Computed values

r2SCAN molecular dynamics run on initially bare monoclinic HfO2(-111), then modified (added HCl: 3.1 per nm²), recoil ejection of Cl from the surface, single trajectory, topmost Cl bonded to 1 surface Hf atom and given 6.016 eV of kinetic energy along the outward normal, 1.31 nm² supercell, T = 0 K (remark: the fragment may still share charge with the slab where its flight was stopped) finished: Cl rise (t = 10.3 fs) = 0.57 Å, Cl rise (t = 19.3 fs) = 1.04 Å, Cl rise (t = 29.8 fs) = 1.53 Å, Cl rise (t = 41.8 fs) = 2.04 Å, Cl rise (t = 53.8 fs) = 2.52 Å
r2SCAN molecular dynamics run on Si(100)-(2×1), with one H on each dimer atom, then modified (added HCl: 0.8 per nm²), recoil ejection of Cl from the surface, kick along the outward normal to the Cl atom, which has 1 Cl-Si bond to the surface and is outermost, 1.18 nm² cell at 0 K, one trajectory after a recoil of 5.014 eV finished: Cl rise (t = 10.17 fs) = 0.51 Å, Cl rise (t = 22.44 fs) = 1.04 Å, Cl rise (t = 35.64 fs) = 1.51 Å, Cl rise (t = 53.24 fs) = 2.00 Å, Cl rise (t = 77.44 fs) = 2.54 Å